DFT results

At the GW (G0W0@r2SCAN) level, ZrHf$_3$N$_4$Se$_2$ (space group Cm, No. 8) shows a calculated VBM–CBM gap of 1.25 eV.

According to OFR2, CdPbNa$_2$Cl$_6$ (space group R3, No. 146) has a calculated VBM–CBM gap of 3.57 eV.

According to hybrid DFT (HSE06), MoCr$_3$Nb$_2$ (space group R-3m, No. 166) (-0.5% biaxial strain in the (0001) plane) has a calculated VBM–CBM gap of 0.00 eV.

According to hybrid DFT (HSE06), CuNiRu (space group I4mm, No. 107) has a calculated VBM–CBM gap of 0.00 eV.

According to hybrid DFT (HSE06), Pb$_4$Se$_3$Te (space group Cmmm, No. 65) has a calculated VBM–CBM gap of 0.64 eV.

At the M06-SX level, BiLuO$_4$ (space group C2/c, No. 15) shows a calculated VBM–CBM gap of 2.75 eV.

According to hybrid DFT (HSE06), Zn$_3$CdTe$_4$ (space group R3m, No. 160) (+4.5% uniaxial strain along [11-20], other dimensions held) has a calculated VBM–CBM gap of 1.69 eV.

At the HISS level, Ca$_4$SrO$_5$ (space group C2/m, No. 12) (-0.8% biaxial strain in the (001) plane) shows a calculated VBM–CBM gap of 5.99 eV.

At the hybrid DFT (HSE06) level, BaMgCu2 (space group C2/m) shows a calculated VBM–CBM gap of 0.00 eV.

According to hybrid DFT (HSE06), Al$_3$TaTi$_2$ (space group P2/m, No. 10) has a calculated VBM–CBM gap of 0.00 eV.

As measured, unstrained CoAs2 (P21/c) has a band gap of 0.35 eV (thermal gap, approximate). According to hybrid DFT (HSE06), clinosafflorite (cobalt diarsenide) (+1% uniaxial strain along [010]) has a calculated VBM–CBM gap of 0.27 eV.

At the hybrid DFT (HSE06) level, Ba2CaSrTaNbO9 (space group P3m1) shows a calculated VBM–CBM gap of 4.68 eV.

According to hybrid DFT (HSE06), Pb$_4$MgTe$_2$S$_2$Se (space group C2/m, No. 12) has a calculated VBM–CBM gap of 0.97 eV.

At the WC level, Ti$_2$Se (space group P6$_3$/mmc, No. 194) (-3.6% biaxial strain in the (0001) plane, other dimensions held) shows a calculated VBM–CBM gap of 0.00 eV.

As measured, unstrained AlSb (F-43m) has a band gap of 1.6 eV (300 K). According to TASK, zinc-blende aluminium antimonide (+1.5% biaxial strain in the (110) plane, other dimensions held) has a calculated VBM–CBM gap of 2.07 eV.

According to MS0, ZnCdCaS$_3$ (space group Cm, No. 8) has a calculated VBM–CBM gap of 2.59 eV.

At the hybrid DFT (HSE06) level, Rh$_2$Fe$_2$Ba$_2$SbAs$_3$ (space group C2, No. 5) shows a calculated VBM–CBM gap of 0.00 eV.

At the DD-RSH-CAM level, AgKF$_2$ (space group P6$_3$/mmc, No. 194) shows a calculated VBM–CBM gap of 6.92 eV.

At the r2SCAN-L level, Zn$_2$Ru$_2$LaC (space group P4/mmm, No. 123) shows a calculated VBM–CBM gap of 0.00 eV.

At the hybrid DFT (HSE06) level, MgNaSb (space group F-43m, No. 216) shows a calculated VBM–CBM gap of 1.77 eV.

According to hybrid DFT (HSE06), HgLaSi (space group P6$_3$/mmc, No. 194) has a calculated VBM–CBM gap of 0.00 eV.

According to DFT (PBEsol), D019 SnFe$_3$ (space group P6$_3$/mmc, No. 194) (+1.8% shear strain between [11-20] and [0001]) has a calculated VBM–CBM gap of 0.00 eV.

Experimentally, Mo0.5Ru0.5 (alloy) has a band gap of 0 eV (a metal, no gap). According to hybrid DFT (HSE06), MoRu (space group Pmma) has a calculated VBM–CBM gap of 0.00 eV.

In experiments on CdIn2Te4 (I-4), the band gap is 1.15 eV (293 K, indirect, unpolarized, optical absorption). At the hybrid DFT (HSE06) level, CdIn2Te4 (space group I4/m) shows a calculated VBM–CBM gap of 1.32 eV.